Sc₂Al₃Ge₂, (100)-oriented slab, about 10 Å thick (on the ordered crystal's own axes), with In for the outermost Al by DFT (LDA) → work function Φ 4.26 eV
rosiaite-type calcium metaantimonate by AM05 → calculated band gap 2.91 eV [observed: band gap = 3.6 eV (layered structure)]
triclinic In₂Ga₂Al₂AsSb₅ (P1, #1) by r2SCANh (remark: doubtful: it includes the strain energy of another functional's geometry) → formation energy referenced to the C2 phases of Ga₄Al₂AsSb₅ and In₄Al₂AsSb₅ 9.537 meV/atom
hexagonal Zr₃PtNi₂Zn₃ (P-62m, #189) by DFT-r2SCAN → formation enthalpy -0.58 eV per atom
orthorhombic Ba₂PdZn₄Ge₃ (C222, #21), Cu substitutional on Zn (site 3 of 3), 1 in 12 by DFT-PBEsol → DOS within ~0.4 eV of E_F 0.297 states/eV per atom
orthorhombic BaSrCa₂Sn₂ (Pmn2₁, #31) by DFT-PBEsol (remark: doubtful: the gap is so narrow that the bands may be inverted) → harmonic average of the effective mass of holes over crystal directions 0.348 m₀
orthorhombic Si₂CSn (Fmm2, #42), (1 0 0) facet, 9.2 Å film by DFT-r2SCAN → calculated E_g (direct) 0.825 eV
3R-calcium digermanide (R-3m, #166), (11-20) facet, 3.9 Å film by DFT-r2SCAN → work function Φ 3.06 eV
BaSr2Mn2Si4O14 (C2) by DSH → calculated widest DOS gap near the Fermi level E_F 5.953 eV, calculated occupied-unoccupied gap 5.953 eV, maximum local spin moment 3.608 Bohr magnetons
tetragonal Sr₄Zn (I4/mmm, #139), Li substitutional on Zn, 1 in 5 by DFT-r2SCAN → ΔE_sub 0.38 eV
cubic Ir₄Rh₄Zn₄AlIn₃ (P-43m, #215) by DFT-PBEsol → volume per atom 14.5 Å³/atom
Magnéli phase Ti₆O₁₁, F substitutional on O (site 1 of 11), 1 in 22 by DFT-r2SCAN → DOS within ~0.4 eV of E_F 0.420 states/eV per atom, degree of spin polarisation around E_F 63.70 %, M_tot per cell 5 Bohr magnetons, maximum local spin moment 0.482 Bohr magnetons
K5AuCl4 (C2/m), (010) surface, 8.9 Å film by DFT-HSE06 → E_vac − E_CBM 1.29 eV
monoclinic Bi₂Se₃O₁₀ (C2/c, #15) by DFT-r2SCAN → formation enthalpy -1.01 eV per atom
orthorhombic HfZrVN₃ (Imm2, #44), (0 1 0) facet, 8.9 Å film by DFT-PBEsol → net spin moment 0.00 Bohr magnetons per atom
PtSiS, (100)-oriented slab, about 9 Å thick, with Se for the outermost S by DFT-PBEsol → E_vac − E_CBM 4.73 eV